Relaxed structures from a DFT study of CH4 adsorbed on α-cristobalite SiO2(101) with 4.9 Cl per nm²

They can include metastable forms and reference structures, such as a clean host or a free molecule. Learned potentials proposed many of the starting structures, and made any amorphous part.

A slab (CCl8H12O56Si32), relaxed in r2SCAN+rVV10 with the first 40 atoms held:
109
Lattice="12.8567 0 0 -2.0524 12.6918 0 0 0 26" pbc="T T F"
H 7.08 2.814 5
H 3.353 5.987 5
H -0.375 9.16 5
H 8.755 12.333 5
H 1.73 0.184 5.474
H 10.859 3.357 5.474
H 7.132 6.53 5.474
H 3.405 9.703 5.474
O 5.86 1.102 6.332
O 2.133 4.275 6.332
O 11.262 7.448 6.332
O 7.535 10.621 6.332
Si 6.589 2.542 6.355
Si 2.862 5.715 6.355
Si -0.866 8.888 6.355
Si 8.264 12.061 6.355
Si 2.254 0.294 6.843
O 9.267 0.518 6.773
Si 11.383 3.467 6.843
O 5.539 3.691 6.773
Si 7.656 6.64 6.843
O 1.812 6.864 6.773
Si 3.929 9.813 6.843
O 10.941 10.037 6.773
O 0 2.816 6.898
O 9.129 5.989 6.898
O 5.402 9.162 6.898
O 1.675 12.335 6.898
Si 5.232 0.017 7.345
O 2.383 1.84 7.29
Si 1.505 3.19 7.345
O 11.512 5.013 7.29
Si 10.634 6.363 7.345
O 7.785 8.186 7.29
Si 6.907 9.536 7.345
O 4.058 11.358 7.29
O 7.806 2.577 7.414
O 4.078 5.75 7.414
O 0.351 8.923 7.414
O 9.48 12.096 7.414
Si 9.104 1.719 7.842
Si 5.376 4.891 7.842
Si 1.649 8.064 7.843
Si 10.778 11.237 7.842
O 10.407 2.674 7.866
O 6.679 5.847 7.865
O 2.952 9.02 7.865
O -0.775 12.193 7.865
O 5.265 0.645 8.835
O 1.539 3.819 8.835
O 10.667 6.993 8.834
O 6.939 10.165 8.835
O 8.909 1.116 9.324
O 5.178 4.285 9.323
O 1.452 7.458 9.323
O 10.58 10.63 9.322
Si 1.05 3.561 10.35
Si 10.177 6.732 10.349
Si 6.449 9.905 10.35
Si 4.775 0.387 10.351
O 0.323 2.122 10.393
O 9.453 5.291 10.388
O 5.721 8.466 10.391
O 1.994 11.64 10.394
O 11.053 0.617 10.791
Si 9.577 1.273 10.787
O 3.733 1.539 10.785
O 7.324 3.786 10.784
Si 5.849 4.444 10.785
O 0.006 4.712 10.783
O 3.595 6.958 10.789
Si 2.12 7.617 10.786
O 9.133 7.881 10.787
O -0.131 10.13 10.787
Si -1.606 10.789 10.784
O 5.405 11.054 10.786
O 9.72 2.827 11.203
O 5.996 6 11.189
O 2.269 9.173 11.191
O -1.457 12.345 11.186
Si 12.538 0.971 11.318
Si 8.805 4.147 11.318
Si 5.079 7.316 11.317
Si 1.351 10.489 11.318
O 6.029 0.454 11.365
O 2.304 3.63 11.365
O 11.431 6.801 11.364
O 7.704 9.973 11.363
O 8.63 0.504 11.837
Si 3.581 2.762 11.834
O 4.904 3.681 11.841
Si -0.148 5.933 11.833
O 1.173 6.854 11.842
Si 8.982 9.106 11.834
O 10.304 10.026 11.839
Si 5.254 12.278 11.834
Cl 12.469 1.568 13.248
Cl 8.72 4.769 13.239
Cl 5.006 7.92 13.245
Cl 1.274 11.091 13.246
Cl 3.303 2.082 13.71
Cl -0.43 5.248 13.707
Cl 8.704 8.433 13.712
Cl 4.98 11.605 13.713
H 9.225 1.575 14.23
C 9.418 1.746 15.287
H 10.108 2.581 15.396
H 9.856 0.851 15.722
H 8.483 1.979 15.793

A slab (CCl8H12O56Si32), relaxed in r2SCAN+rVV10 with the first 40 atoms held:
109
Lattice="12.8567 0 0 -2.0524 12.6918 0 0 0 26" pbc="T T F"
H 7.08 2.814 5
H 3.353 5.987 5
H -0.375 9.16 5
H 8.755 12.333 5
H 1.73 0.184 5.474
H 10.859 3.357 5.474
H 7.132 6.53 5.474
H 3.405 9.703 5.474
O 5.86 1.102 6.332
O 2.133 4.275 6.332
O 11.262 7.448 6.332
O 7.535 10.621 6.332
Si 6.589 2.542 6.355
Si 2.862 5.715 6.355
Si -0.866 8.888 6.355
Si 8.264 12.061 6.355
Si 2.254 0.294 6.843
O 9.267 0.518 6.773
Si 11.383 3.467 6.843
O 5.539 3.691 6.773
Si 7.656 6.64 6.843
O 1.812 6.864 6.773
Si 3.929 9.813 6.843
O 10.941 10.037 6.773
O 0 2.816 6.898
O 9.129 5.989 6.898
O 5.402 9.162 6.898
O 1.675 12.335 6.898
Si 5.232 0.017 7.345
O 2.383 1.84 7.29
Si 1.505 3.19 7.345
O 11.512 5.013 7.29
Si 10.634 6.363 7.345
O 7.785 8.186 7.29
Si 6.907 9.536 7.345
O 4.058 11.358 7.29
O 7.806 2.577 7.414
O 4.078 5.75 7.414
O 0.351 8.923 7.414
O 9.48 12.096 7.414
Si 9.104 1.719 7.842
Si 5.376 4.891 7.842
Si 1.649 8.064 7.842
Si 10.778 11.237 7.842
O 10.407 2.674 7.866
O 6.679 5.847 7.865
O 2.952 9.02 7.865
O -0.775 12.193 7.865
O 5.266 0.645 8.835
O 1.539 3.818 8.835
O 10.667 6.992 8.835
O 6.939 10.166 8.835
O 8.908 1.116 9.324
O 5.178 4.285 9.322
O 1.451 7.458 9.323
O 10.58 10.63 9.322
Si 4.774 0.386 10.35
Si 1.049 3.56 10.35
Si 10.177 6.731 10.35
Si 6.448 9.904 10.349
O 0.32 2.121 10.391
O 9.452 5.29 10.388
O 5.721 8.464 10.387
O 1.99 11.64 10.391
O 11.051 0.616 10.792
Si 9.575 1.271 10.787
O 3.732 1.539 10.783
O 7.323 3.786 10.786
Si 5.848 4.444 10.785
O 0.006 4.712 10.783
O 3.595 6.958 10.789
Si 2.12 7.617 10.786
O 9.132 7.88 10.787
O -0.133 10.129 10.787
Si -1.607 10.789 10.784
O 5.402 11.051 10.787
O 9.718 2.825 11.203
O 5.996 6 11.19
O 2.269 9.173 11.189
O -1.458 12.345 11.187
Si 12.536 0.971 11.318
Si 8.804 4.146 11.318
Si 5.079 7.316 11.315
Si 1.35 10.489 11.316
O 6.026 0.452 11.366
O 2.302 3.628 11.366
O 11.43 6.799 11.365
O 7.702 9.972 11.363
O 8.627 0.502 11.835
Si 3.58 2.761 11.833
O 4.902 3.681 11.84
Si -0.148 5.933 11.833
O 1.173 6.855 11.841
Si 8.98 9.105 11.833
O 10.302 10.026 11.838
Si 5.251 12.275 11.834
Cl 12.469 1.571 13.246
Cl 8.722 4.767 13.24
Cl 5.005 7.923 13.243
Cl 1.275 11.091 13.245
Cl 3.305 2.08 13.71
Cl -0.426 5.251 13.708
Cl 8.702 8.433 13.712
Cl 4.977 11.603 13.713
H 9.221 1.67 14.18
C 9.395 1.578 15.249
H 9.85 0.611 15.457
H 10.06 2.375 15.576
H 8.447 1.654 15.777

A slab (CCl8H12O56Si32), relaxed in r2SCAN+rVV10 with the first 40 atoms held:
109
Lattice="12.8567 0 0 -2.0524 12.6918 0 0 0 26" pbc="T T F"
H 7.08 2.814 5
H 3.353 5.987 5
H -0.375 9.16 5
H 8.755 12.333 5
H 1.73 0.184 5.474
H 10.859 3.357 5.474
H 7.132 6.53 5.474
H 3.405 9.703 5.474
O 5.86 1.102 6.332
O 2.133 4.275 6.332
O 11.262 7.448 6.332
O 7.535 10.621 6.332
Si 6.589 2.542 6.355
Si 2.862 5.715 6.355
Si -0.866 8.888 6.355
Si 8.264 12.061 6.355
Si 2.254 0.294 6.843
O 9.267 0.518 6.773
Si 11.383 3.467 6.843
O 5.539 3.691 6.773
Si 7.656 6.64 6.843
O 1.812 6.864 6.773
Si 3.929 9.813 6.843
O 10.941 10.037 6.773
O 0 2.816 6.898
O 9.129 5.989 6.898
O 5.402 9.162 6.898
O 1.675 12.335 6.898
Si 5.232 0.017 7.345
O 2.383 1.84 7.29
Si 1.505 3.19 7.345
O 11.512 5.013 7.29
Si 10.634 6.363 7.345
O 7.785 8.186 7.29
Si 6.907 9.536 7.345
O 4.058 11.358 7.29
O 7.806 2.577 7.414
O 4.078 5.75 7.414
O 0.351 8.923 7.414
O 9.48 12.096 7.414
Si 9.103 1.718 7.843
Si 5.376 4.891 7.843
Si 1.649 8.064 7.842
Si 10.778 11.238 7.842
O 10.407 2.674 7.866
O 6.679 5.847 7.865
O 2.952 9.02 7.865
O -0.775 12.193 7.865
O 5.266 0.645 8.835
O 1.538 3.821 8.834
O 10.667 6.992 8.835
O 6.94 10.164 8.835
O 8.906 1.112 9.323
O 5.179 4.285 9.323
O 1.451 7.458 9.323
O 10.581 10.636 9.324
Si 1.048 3.559 10.349
Si 10.177 6.733 10.349
Si 4.778 0.388 10.351
O 0.325 2.117 10.386
O 9.448 5.294 10.392
O 5.722 8.469 10.396
Si 6.451 9.907 10.351
O 1.998 11.641 10.397
O 11.052 0.614 10.786
Si 9.577 1.272 10.785
O 3.735 1.54 10.783
O 7.322 3.786 10.789
Si 5.848 4.445 10.786
O 0.003 4.707 10.787
O 3.596 6.96 10.787
Si 2.121 7.617 10.785
O 9.132 7.883 10.783
O -0.13 10.136 10.787
Si -1.606 10.792 10.787
O 5.409 11.059 10.785
O 9.724 2.828 11.188
O 5.996 6.001 11.19
O 2.268 9.172 11.191
O -1.462 12.345 11.203
Si 12.534 0.974 11.318
Si 8.806 4.144 11.317
Si 5.079 7.317 11.318
Si 1.353 10.49 11.319
O 6.032 0.459 11.365
O 2.302 3.628 11.364
O 11.431 6.801 11.363
O 7.706 9.976 11.364
O 8.632 0.509 11.842
Si 3.58 2.761 11.833
O 4.901 3.683 11.842
Si -0.149 5.933 11.833
O 1.174 6.852 11.839
Si 8.981 9.104 11.833
O 10.307 10.02 11.838
Si 5.257 12.282 11.834
Cl 12.453 1.599 13.238
Cl 8.732 4.745 13.246
Cl 5.001 7.917 13.248
Cl 1.276 11.088 13.249
Cl 3.299 2.078 13.708
Cl -0.428 5.26 13.712
Cl 8.701 8.424 13.708
Cl 4.978 11.601 13.71
H 11.055 11.018 14.292
H 9.606 11.531 15.181
C 10.652 11.245 15.277
H -1.643 12.066 15.718
H 10.73 10.364 15.91
